{"formula": "Nb3Sc", "sg": "#10", "xc": "DFT (PBEsol)", "length of lattice vector a [Å]": 2.845, "lattice constant b [Å]": 4.653, "c-axis length [Å]": 5.618, "crystal density [g/cm³]": 7.323, "average nearest-neighbor distance ⟨dNN⟩ [Å]": 2.812, "∠(a, c) of the conventional cell [°]": 99.33}
{"formula": "Pb2BaC2O6F2", "sg": "#166", "case": "under biaxial strain of -1.5% in the (10-10) plane", "xc": "HSE06@PBE", "calculated bandgap [eV]": 5.21}
{"formula": "rock-salt lutetium monosulfide", "sg": "#225", "xc": "SevenNet-l3i5 (machine-learned potential)", "polycrystalline P-wave velocity [km/s]": 3.960, "transverse sound velocity vt of the polycrystalline aggregate [km/s]": 1.837, "θD from the mean sound velocity [K]": 228.8}
{"formula": "SnGe5", "sg": "Imm2", "case": "+2.4% biaxial strain in the (100) plane", "xc": "r2SCAN meta-GGA", "electronic DOS in a window of about ±0.2 eV centered on the Fermi energy [states/eV per atom]": 0.029}